First-principles data

Calculations on AgCdHgBSe4 (I-4) (+3% uniaxial strain along [100], other dimensions held) with r2SCAN yield an energy relative to the unstrained cell of 5.090 meV/atom and a uniaxial stress, positive in tension of 2.280 GPa.
With r2SCAN, we obtain for Hg4SSeTe2 (I-4) (+2.4% biaxial strain in the (100) plane) an energy relative to the unstrained cell of 3.908 meV/atom and a mean in-plane stress, positive in tension of 0.837 GPa.